## BRh₆Ti₂ (1 1 0) [Fm3̄m, no. 225], 2 Rh termination above Ti₂Rh₂B
r²SCAN results
surface energy: 2.75 J/m²

## AlInP₂ [I4̄2d, no. 122], phosphorus vacancy defect
DD-RSH-CAM results
remark: further charges may be stable
transition level above valence band (+3/+1): 0.30 eV
transition level below conduction band (+3/+1): 2.17 eV
transition level above valence band (+1/-1): 1.64 eV
transition level below conduction band (+1/-1): 0.83 eV

## BaCuO₆Se₂ (0 1 0) [C2/c, no. 15], half a layer of O termination above half a layer of O and 2 O
r²SCAN results
empty surface states below conduction bottom: 0.56 eV
tensile surface stress averaged over directions: -0.4 N/m

## AlAuS₂ (101̄0) [P6₃/mmc, no. 194], AuS₂ termination above 2 Al
r²SCAN results
surface energy: 0.41 J/m²

## rhombohedral BaO₃Ti, oxygen vacancy defect, at the defect's most favorable μ limit
r2SCAN with HSE06 band edges results
remark: further charges may be stable
formation energy with Fermi level at valence band top (charge +2): -6.42 eV

## PbSnTe₂ [R3m, no. 160], thallium-for-lead substitution, at the defect's most favorable μ limit
r2SCAN+rVV10 with HSE06 band edges results
remark: further charges may be stable
formation energy with Fermi level at valence band top (charge -1): -0.04 eV

## MgY₂ (0 0 1) [Cmcm, no. 63], MgY2 termination above MgY2
r²SCAN results
tensile surface stress averaged over directions: 0.5 N/m

## MgO₆PdPt₂ [Cmmm, no. 65], erbium-for-palladium substitution
r2SCAN with HSE06 band edges results
remark: further charges may be stable
unpaired electrons outside 4f shells (charge +1): 0.00
unpaired electrons outside 4f shells (charge 0): 1

## PdPb2 [I4/mcm], (110) surface, ending in half a plane of Pb over Pb
r²SCAN results
tensile surface stress averaged over directions: 1.3 N/m

## CFN₂Y [P2₁/m, no. 11], zirconium-for-yttrium substitution
r2SCAN with HSE06 band edges results
zero phonon line (hole capture at charge 0): 3.25 eV
relaxation energy (hole capture at charge 0): 0.74 eV
mean phonon energy (hole capture at charge 0): 88 meV
lower bound on the Huang Rhys factor (hole capture at charge 0): 8.4
classical barrier to nonradiative capture (hole capture at charge 0): 2.15 eV
emission peak if radiative (hole capture at charge 0): 2.52 eV

## WZ AsIn, germanium-for-arsenic substitution, at the defect's most favorable μ limit
r2SCAN+rVV10 with HSE06 band edges results
formation energy with Fermi level in mid gap: 0.73 eV

## m-HfO₂, zirconium-for-hafnium substitution paired with a calcium-for-hafnium substitution
PBE0 results
remark: the host may rearrange around Ca_Hf–Zr_Hf(0); the host may rearrange around Ca_Hf(0)
binding energy (positive if they attract) (Ca_Hf(0) + Zr_Hf(0) → Ca_Hf–Zr_Hf(0)): 0.03 eV

## B₃Mn₂ (0 0 1) [Cmcm, no. 63], B3Mn2 termination above B3Mn2
r²SCAN results
surface energy: 2.88 J/m²

## MgO [Fm-3m], Li on Mg's site next to a vacancy of Mg
r²SCAN results
transition level above valence band (0/-1): 0.24 eV
transition level above valence band (-1/-2): 0.70 eV
transition level above valence band (-2/-3): 1.21 eV

## AlAs₄In₃ (1 0 0) [P4̄3m, no. 215], half a layer of In termination above 2 As, from the bulk band edges
HSE results
ionization energy: 5.00 eV

## Se₃TeZr₂ [C2/m, no. 12]
HSE results
calculated layer band gap: 0.54 eV

## YCoIn5 [P4/mmm], (112) surface, ending in 2 In over YCoIn
r²SCAN results
outer atoms move out from slab middle (In): 0.15 Å

## GaMg₂N₄P [Pmn2₁, no. 31], cobalt-for-magnesium substitution, at the defect's most favorable μ limit
r2SCAN with HSE06 band edges results
formation energy with Fermi level in mid gap: 1.45 eV

## LiPd₂Tl (1 0 1) [I4/mmm, no. 139], Pd termination above Tl
r²SCAN results
work function: 4.43 eV

## CdMgTe₂ [P4̄m2, no. 115], antisite cadmium on the tellurium sublattice
DD-RSH-CAM results
remark: further charges may be stable
transition level above valence band (+2/0): 1.64 eV
transition level below conduction band (+2/0): 1.27 eV
transition level above valence band (0/-1): 2.72 eV
transition level below conduction band (0/-1): 0.19 eV
transition level above valence band (-1/-2): 2.85 eV
transition level below conduction band (-1/-2): 0.05 eV

## Fe₂InO₄ (0 0 1) [P2/c, no. 13], half a layer of In termination above O
r²SCAN results
calculated gap at face: 0.20 eV

## As₂Ba₂O₈Pd (0 0 1) [C2/m, no. 12], O termination above O and Ba
r²SCAN results
outer atoms move out from slab middle (O): -0.08 Å

## GaAlO3 [Pna21], Cl on O's site, site 4a at 0.03 0.34 0.06
HSE results
remark: further charges may be stable
transition level above valence band (+1/0): 5.26 eV
transition level below conduction band (+1/0): 0.02 eV

## calcium-ferrite-type CaCo₂O₄, antisite calcium on the cobalt sublattice, on the 4c site with fractional coordinates (0.06, 0.25, 0.39)
r2SCAN with HSE06 band edges results
remark: further charges may be stable
transition level above valence band (0/-1): 0.41 eV
transition level below conduction band (0/-1): 3.15 eV